Calculated properties

Re in bcc Mo at the Σ = 3 symmetric tilt boundary, GB plane (112), rotation axis [1-10], one Mo atom replaced by solute per 0.73 nm² of GB, 1.4 Å from the boundary plane / DFT (r2SCAN) (remark: this method missed its lab check) / impurity segregation energy with respect to the substitutional position in bulk Mo (negative = attractive): -0.15 eV